Computed values

We ran PBEsol on Ba8Sn3GeP8 (P1) and found that its volume is 30.3 Å³/atom.